DFT results

[r2SCAN+U] Ba4CaCu2V4F28 [C2]: mean Bader basin volume (Ba) = 23.5 Å³, mean Bader basin volume (Ca) = 11.3 Å³, mean Bader basin volume (Cu) = 9.5 Å³, mean Bader basin volume (V) = 7.1 Å³, mean Bader basin volume (F) = 14.0 Å³
[DFT (r2SCAN)] Zr5MnFe4 [P4/mmm, tetragonal]: mean Bader basin volume (Zr) = 15.0 Å³, mean Bader basin volume (Mn) = 19.9 Å³, mean Bader basin volume (Fe) = 18.2 Å³
[DFT (r2SCAN)] TiNi12Zn3 [P4/mmm, tetragonal]: mean Bader basin volume (Ti) = 8.7 Å³, mean Bader basin volume (Ni) = 11.5 Å³, mean Bader basin volume (Zn) = 10.5 Å³
[r2SCAN+rVV10] C14H14O3 [P-1]: mean Bader basin volume (C) = 8.8 Å³, mean Bader basin volume (H) = 6.3 Å³, mean Bader basin volume (O) = 16.9 Å³
[r2SCAN+rVV10] In3SbTe6 [P2_1/m, monoclinic]: mean Bader basin volume (In) = 21.8 Å³, mean Bader basin volume (Sb) = 27.7 Å³, mean Bader basin volume (Te) = 38.8 Å³
[r2SCAN+rVV10] Cs3PrNd2Te6 [C2/m, monoclinic]: mean Bader basin volume (Cs) = 40.5 Å³, mean Bader basin volume (Pr) = 22.5 Å³, mean Bader basin volume (Nd) = 21.8 Å³, mean Bader basin volume (Te) = 51.2 Å³
[r2SCAN+rVV10] C6H12O [Pc, monoclinic]: mean Bader basin volume (C) = 7.9 Å³, mean Bader basin volume (H) = 6.3 Å³, mean Bader basin volume (O) = 16.0 Å³
[DFT (r2SCAN)] Li6WO6 [R-3]: mean Bader basin volume (Li) = 3.1 Å³, mean Bader basin volume (W) = 8.5 Å³, mean Bader basin volume (O) = 15.7 Å³
[DFT (r2SCAN)] Ni7Rh2Pd [P-1, triclinic]: mean Bader basin volume (Ni) = 10.8 Å³, mean Bader basin volume (Rh) = 14.3 Å³, mean Bader basin volume (Pd) = 14.2 Å³
[DFT (r2SCAN)] Ni5Si2 [Cccm]: mean Bader basin volume (Ni) = 11.0 Å³, mean Bader basin volume (Si) = 10.5 Å³
[DFT (r2SCAN)] NbNi6Cu5 [P2/m]: mean Bader basin volume (Nb) = 12.2 Å³, mean Bader basin volume (Ni) = 11.5 Å³, mean Bader basin volume (Cu) = 11.1 Å³
[DFT (r2SCAN)] Na2MgPaS4 [P2/m, monoclinic]: mean Bader basin volume (Na) = 9.2 Å³, mean Bader basin volume (Mg) = 6.0 Å³, mean Bader basin volume (Pa) = 19.7 Å³, mean Bader basin volume (S) = 32.3 Å³